Simulation summary

| formula | space group | case | theory | remark | result |
|---|---|---|---|---|---|
| substitutional vanadium at the Zr site in free-standing monolayer 1T-ZrS2 | - | - | hybrid DFT (HSE06) | such sites, shapes and spins missed their lab check | net spin magnetic moment (q = +2) 1 Bohr magnetons; separation between the V atom and its closest neighbour, S, for q = +2 2.17 Å; net atomic charge of V from Bader analysis, charge state +2 1.65 e; net spin magnetic moment (q = +1) 2 Bohr magnetons; separation between the V atom and its closest neighbour, S, for q = +1 2.31 Å; net atomic charge of V from Bader analysis, charge state +1 1.53 e |
| monoclinic ordered Sc0.125Al0.875N | Cm | Cl interstitial defect (Cl(i)), alloy with an ordered atomic arrangement | hybrid DFT (HSE06) | a lower state may be missing; not converged with the cell's size; the host's gap may be too narrow; this method missed its lab check | acceptor ionization energy (0/-1) 2.89 eV; (0/-1) acceptor level below the conduction band 2.49 eV |
| bare W(100) | - | one impact of a neutral 8 eV He atom, incident along the normal, on a line that passes 1.21 Å from W at the top and 1.58 Å from W at the top, slab at 0 K, depths below the host's highest atom, negative above it | r2SCAN molecular dynamics | one trajectory, not a mean | kinetic energy of the impinging particle at a simulation time of 24.3 fs 3.18 eV; kinetic energy of the impinging particle at a simulation time of 28.8 fs 5.55 eV; kinetic energy of the impinging particle at a simulation time of 32.7 fs 6.38 eV; kinetic energy of the impinging particle at a simulation time of 36.3 fs 6.77 eV; kinetic energy of the impinging particle at a simulation time of 43.4 fs 7.01 eV; kinetic energy of the impinging particle at a simulation time of 47 fs 7.02 eV |
| the gas-phase dissociative electron attachment e⁻ + CF2Cl2 → CFCl2⁻ + F | - | - | r2SCAN-D4//ωB97X-D3(BJ) | not checked against measurements | reaction threshold energy from thermochemistry at 0 K 2.82 eV |